- Ca2MgSe3 (Immm), (100) surface, 8.1 Å film: DFT (LDA) (remark: doubtful: it includes the strain energy of another functional's geometry) surface formation energy 0.9 J m⁻²
- AsBi2S(11-20) surface (R-3m), 4.0 Å slab: DFT-HSE06 (remark: doubtful: it includes the strain energy of another functional's geometry) surface formation energy 0.2 J m⁻²